Simulation summary

r2SCAN run on PtGe2, slab cut parallel to the (010) plane, thickness ≈ 12 Å, Pb substituted for the outermost Ge finished: E_vac − EF = 4.16 eV
PBE+D3(BJ) run on VHf2S6 in C2/m, ultrathin sheet, 1L finished: E_vac − EF = 5.91 eV
r2SCAN run on blue gold (In2Au), (111) face, 7.5 Å slab finished: E_vac − EF = 4.02 eV
PBE run on WNbS4 in Cm, ultrathin sheet, 1L finished: E_vac − EF = 5.88 eV